Computed values

AgAuS [P2<sub>1</sub>/m]
functional: HSE06 with spin–orbit coupling
intrinsic carrier concentration at 600 K: 1.4e+16 per cm³
intrinsic carrier concentration at 900 K: 3.1e+17 per cm³

Y<sub>2</sub>VRu<sub>3</sub> [P6<sub>3</sub>/mmc]
functional: r²SCAN
SC transition temperature (mu star = 0.10): 7.8 K
SC transition temperature (mu star = 0.16): 4.8 K

LaBiO<sub>3</sub> [R-3], n-type carriers
functional: HSE06 with spin–orbit coupling
maximum PF/τ at room temperature with a Seebeck coefficient of at least 100 μV/K in magnitude: 5.7 ×10¹⁰ W/(m K² s)

Sm4Ge3S12 [R3c]
functional: r²SCAN
F<sub>vib</sub>(50 K): 38 meV atom⁻¹
F<sub>vib</sub>(100 K): 34 meV atom⁻¹
F<sub>vib</sub>(200 K): 16 meV atom⁻¹
F<sub>vib</sub>(298 K): -11 meV atom⁻¹
F<sub>vib</sub>(600 K): -137 meV atom⁻¹
F<sub>vib</sub>(1000 K): -363 meV atom⁻¹

U<sub>3</sub>O<sub>8</sub>(OH)<sub>2</sub> [P-1]
functional: r²SCAN
c<sub>v</sub> at 298 K: 0.311 J/g·K

CuZn<sub>2</sub>AlSe<sub>4</sub> [I-42m]
functional: r²SCAN
largest squared electromechanical coupling factor for thickness-shear vibration: 0.1 %
max. e31,f (clamped film): 0.05 C/m2
maximum energy harvesting figure of merit: 0 GPa

LaAlIrO<sub>6</sub> [P-31c], 600 K
functional: r²SCAN
cubic force at classical thermal amplitudes (% of harmonic): 20
percent of heat-carrying phonon scattering due to four-phonon processes: 9
percentage of κ<sub>lat</sub> carried by phonon coherences: 17

RhSbS<sub>3</sub> [Pnma], 600 K
functional: r²SCAN
frequency below which phonons contribute 50% of κ<sub>L</sub> in 100 nm grains: 83 cm⁻¹
frequency below which phonons contribute 90% of κ<sub>L</sub> in 100 nm grains: 176 cm⁻¹

AgPtSbO<sub>6</sub> [P-31c]
functional: r²SCAN
average phonon wavenumber: 359 cm⁻¹
Debye temperature from the mean phonon frequency: 689 K
largest gap in the vibrational density of states (VDOS): 104 cm⁻¹
zero-point energy correction: 66.8 meV atom⁻¹
c<sub>v</sub> at 298 K: 0.327 J/g·K

gallium vanadate (GaVO<sub>4</sub>) [Pnc2]
functional: r²SCAN
single-crystal elastic constant C44: 22.9 GPa
single-crystal elastic constant C55: 87.8 GPa
single-crystal elastic constant C66: 125 GPa

Rb<sub>2</sub>NaCoF<sub>6</sub> [Immm]
functional: r2SCAN+U
E<sub>form</sub>: -2.78 eV/atom

BeGeN<sub>2</sub> [Pna2<sub>1</sub>]
functional: r²SCAN
single-crystal elastic constant C44: 138 GPa
single-crystal elastic constant C55: 133 GPa
single-crystal elastic constant C66: 161 GPa

Cu<sub>2</sub>AlBSe<sub>4</sub> [I-4]
functional: r²SCAN
Raman shift of the strongest line: 200 cm⁻¹
percentage contribution of the strongest mode to the total integrated Raman intensity: 41
absolute Raman scattering efficiency of the strongest line: 1300 ×10⁻⁹ per cm per sr
sum of the scattering efficiencies of all Raman lines: 3300 ×10⁻⁹ per cm per sr
average ion-clamped dielectric constant: 7.82

doubly ordered perovskite NaYNiWO<sub>6</sub>
functional: r2SCAN+U
E_above_hull: 8 meV atom⁻¹
calculated density: 6.60 g/cm³

AgMnF6 [P-1], at 300 K
functional: r2SCAN+U
cubic force at classical thermal amplitudes (% of harmonic): 18
percent of heat-carrying phonon scattering due to four-phonon processes: 22
percentage of κ<sub>lat</sub> carried by phonon coherences: 10

ScFe6Sn6 [P6/mmm]
functional: r²SCAN
phonon cutoff frequency: 256 cm⁻¹
average phonon wavenumber: 160 cm⁻¹
Debye temperature from the mean phonon frequency: 306 K
largest gap in the vibrational density of states (VDOS): 0 cm⁻¹
zero-point energy correction: 29.7 meV atom⁻¹
c<sub>v</sub> at 298 K: 0.281 J/g·K

LiSr<sub>3</sub>Be<sub>3</sub>(BO<sub>3</sub>)<sub>3</sub>F<sub>4</sub> [R3m]
functional: r²SCAN
remark: signs depend on the cell's orientation
linear electrooptic coefficient r33 (ionic term): -0.57 pm/V
linear electrooptic coefficient r22 (ionic term): -0.18 pm/V
linear electrooptic coefficient r13 (ionic term): -0.12 pm/V
linear electrooptic coefficient r51 (ionic term): -0.10 pm/V

GaAlO2 [R-3m], holes
functional: HSE06 with spin–orbit coupling
maximum S²σ/τ at room temperature: 17 ×10¹⁰ W/(m K² s)
maximum S²σ/τ at 600 K: 24 ×10¹⁰ W/(m K² s)
maximum S²σ/τ at 900 K: 25 ×10¹⁰ W/(m K² s)

YAg<sub>2</sub>SbS<sub>4</sub> [P2/m]
functional: r2SCAN with spin–orbit coupling
remark: The undoped crystal's own electrons and holes change the coefficient by 10 μV/K or more up to 10¹⁸ per cm³ at 600 K and up to 10¹⁹ at 900 K, and the second set's often at heavier doping and lower temperature too. Those values hang on the gap, and on giving electrons and holes the same relaxation time. r2SCAN usually makes a gap too narrow. HSE06 gives these bands a gap of 0.79 eV
intrinsic carrier concentration at room temperature: 7.1e+14 per cm³
intrinsic carrier concentration at 600 K: 2.6e+17 per cm³
intrinsic carrier concentration at 900 K: 3e+18 per cm³

C<sub>14</sub>H<sub>24</sub>Ag<sub>2</sub>F<sub>4</sub>O<sub>4</sub>S<sub>4</sub> [P-1], hole carriers
functional: HSE06 with spin–orbit coupling
thermopower S with 1e+18 carriers/cm³ at 900 K: 735 μV K⁻¹
thermopower S with 1e+19 carriers/cm³ at 900 K: 537 μV K⁻¹
thermopower S with 1e+20 carriers/cm³ at 900 K: 338 μV K⁻¹
thermopower S with 1e+21 carriers/cm³ at 900 K: 136 μV K⁻¹

Bi2Ge3O9 [P63/m]
functional: r²SCAN
band center of the strongest IR absorption: 754 cm⁻¹
highest infrared intensity among the vibrational modes: 3110 km/mol
total infrared intensity: 10760 km/mol
largest ω<sub>LO</sub> among the polar modes: 909 cm⁻¹

Ba3P14 [P21/c], holes
functional: r2SCAN with spin–orbit coupling
thermopower S with 1e+18 carriers/cm³ at 900 K: 760 μV K⁻¹
thermopower S with 1e+19 carriers/cm³ at 900 K: 562 μV K⁻¹
thermopower S with 1e+20 carriers/cm³ at 900 K: 364 μV K⁻¹
thermopower S with 1e+21 carriers/cm³ at 900 K: 171 μV K⁻¹

K4UO5 [P-1], electrons
functional: HSE06 with spin–orbit coupling
remark: The electrons are so heavy that they may hop rather than move in bands, which the calculation assumes
thermopower S with 1e+18 carriers/cm³ at room temperature: -746 μV K⁻¹
thermopower S with 1e+19 carriers/cm³ at room temperature: -547 μV K⁻¹
thermopower S with 1e+20 carriers/cm³ at room temperature: -347 μV K⁻¹
thermopower S with 1e+21 carriers/cm³ at room temperature: -136 μV K⁻¹

indium tantalate (InTaO<sub>4</sub>) [I4<sub>1</sub>md]
functional: r²SCAN
single-crystal elastic constant C11: 427 GPa
single-crystal elastic constant C12: 29.1 GPa
single-crystal elastic constant C13: 155 GPa
single-crystal elastic constant C33: 397 GPa
single-crystal elastic constant C44: 85.3 GPa
single-crystal elastic constant C66: 26.3 GPa

Sr2BN2F [Pnma], holes
functional: r2SCAN with spin–orbit coupling
maximum S²σ/τ at room temperature: 5.1 ×10¹⁰ W/(m K² s)
maximum S²σ/τ at 600 K: 11 ×10¹⁰ W/(m K² s)
maximum S²σ/τ at 900 K: 14 ×10¹⁰ W/(m K² s)

NiMnTi2O6 [R3], at T = 600 K
functional: r2SCAN+U
lattice thermal conductivity along the a axis: 4.7 W m⁻¹ K⁻¹
κ<sub>lat</sub> (b axis): 4.7 W m⁻¹ K⁻¹
κ<sub>lat</sub> (c axis): 4.2 W m⁻¹ K⁻¹

Sr<sub>4</sub>Ru<sub>4</sub>O<sub>11</sub> [Pm]
functional: r²SCAN
magnetic moment: 0.42 μB/atom

Sb<sub>2</sub>OSe<sub>2</sub> [C2/m], hole carriers
functional: r2SCAN with spin–orbit coupling
remark: The undoped crystal's own electrons and holes change the coefficient by 10 μV/K or more up to 10¹⁹ per cm³ at 900 K, and the second set's often at heavier doping and lower temperature too. Those values, of which some even have their sign reversed, hang on the gap, and on giving electrons and holes the same relaxation time. r2SCAN usually makes a gap too narrow. HSE06 gives these bands a gap of 1.35 eV
thermopower S with 1e+18 carriers/cm³ at 600 K: 755 μV K⁻¹
thermopower S with 1e+19 carriers/cm³ at 600 K: 558 μV K⁻¹
thermopower S with 1e+20 carriers/cm³ at 600 K: 360 μV K⁻¹
thermopower S with 1e+21 carriers/cm³ at 600 K: 166 μV K⁻¹

TlCu(SeO<sub>4</sub>)(OH) [P2<sub>1</sub>/m]
functional: r2SCAN+rVV10
phonon cutoff frequency: 3649 cm⁻¹
highest LO phonon frequency at Γ: 3646 cm⁻¹
average phonon wavenumber: 486 cm⁻¹
Debye temperature from the mean phonon frequency: 933 K
largest gap in the vibrational density of states (VDOS): 2691 cm⁻¹
zero-point energy correction: 90.4 meV atom⁻¹

MnPd4PtP [P4/mmm]
functional: GGA-PBEsol
bulk resistivity at room temperature: 8.4 micro-ohm cm

KInTe<sub>2</sub> [I4/mcm]
functional: r2SCAN+rVV10
remark: without LO-TO splitting
highest Γ-point phonon frequency: 190 cm⁻¹

silicon phosphide (SiP) [R-3m]
functional: r2SCAN with spin–orbit coupling
remark: The undoped crystal's own electrons and holes change the coefficient by 10 μV/K or more up to 10¹⁸ per cm³ at 600 K and up to 10¹⁹ at 900 K, and the second set's often at heavier doping and lower temperature too. Those values hang on the gap, and on giving electrons and holes the same relaxation time. r2SCAN usually makes a gap too narrow. HSE06 gives these bands a gap of 1.09 eV
intrinsic carrier concentration at 600 K: 8.1e+16 per cm³
intrinsic carrier concentration at 900 K: 1.6e+18 per cm³